Calculated properties

[r²SCAN] AlZnK3O4 (I222): volume = 18.5 Å³/atom
[vdW-DF-cx] ilmenite-type SnTiO3(0001) slab (R-3): ionization potential = 4.79 eV
[r²SCAN] TaReO6 (P21): calculated band gap = 1.47 eV
[r²SCAN] P-doped Si(001) with −1% applied strain in As ambient (Δμ_As = 0 eV): clearing potential = -0.975 eV, mean surface stress = 1.85 N/m, distance to a phase boundary = 0.97 eV, segregation energy = -0.330 eV
[r2SCAN+rVV10] PbFCl-type CaBrF (P4/nmm): volume = 19.8 Å³/atom
[r²SCAN] PtSr2H6 (Cmce): magnetic moment = 0.00 μB/atom
[DD-r2SCANH] sulfate of potash magnesia (P2_13): calculated band gap = 10.50 eV
[r2SCAN+rVV10] BaNi2Si2 (I4/mmm): formation energy = -0.52 eV/atom
[r2SCAN+rVV10] elpasolite YNaCs2Br6: calculated least direct gap = 4.69 eV
[r2SCAN+rVV10] KC2 (P6_3/mmc): volume = 23.6 Å³/atom
[r²SCAN] anhydrous borax (I4_1cd): density = 2.58 g/cm³, energy above competing phases = -3 meV/atom, cohesive energy = 6.13 eV/atom [experiment: Na2B4O7 (amorphous): density 2.4 g/cm³]
[VASP (PBEsol)] ZnSe, doped with 10^16.89 cm⁻³ P, grown at 1000 °C with anion share 0.31 (remark: in holes, at the solubility limit): log10 of the doping limit per cm³ = 18.86
[GGA-PBE] RhScAs (P-62m): volume = 16.6 Å³/atom
[VASP (PBEsol)] GaSb co-doped with 10^19 cm⁻³ Mg and 10^17.5 cm⁻³ O and grown at 550 °C with an anion share of 0.5 (remark: in holes, at the solubility limit): log10 of the doping limit per cm³ = 19.27
[VASP (PBEsol with hybrid band edges)] magnesium-doped GaN containing 12 mol% AlN, with a dopant concentration of 10^16.5 cm⁻³, after growth in 10^0 bar of hydrogen at 1000 °C and anion share 1 followed by annealing at 1000 °C (remark: hydrogen from H2 or its compound with the anion, whichever gives it the lower chemical potential): acceptor level = 0.612 eV
[HSE06] alpha-lithium aluminum oxide: calculated band gap = 8.42 eV
[GGA-PBEsol] Ca2AsBr (I41/amd): density = 3.64 g/cm³
[r²SCAN] NbCeSi (P4/nmm): magnetic moment = 0.52 μB/atom
[HSE06, with the vacuum from r2SCAN+rVV10] AgLiF6(01-12) slab (R-3): ionisation energy by HSE06 = 11.72 eV, electron affinity by HSE06 = 8.36 eV
[GGA-PBE] antiperovskite La3InO (Pm-3m), (111) surface: work function = 3.16 eV
[r²SCAN] Cu7Rh (Fm-3m): volume = 11.8 Å³/atom
[GGA-PBE] Ni3La2 (P-3m1): formation energy = -0.24 eV/atom
[GGA-PBE] CePa3 (Pm-3m): formation energy = 0.03 eV/atom
[r²SCAN] KAg3SnS4 (I222): density = 4.90 g/cm³, energy above competing phases = 21 meV/atom, cohesive energy = 3.24 eV/atom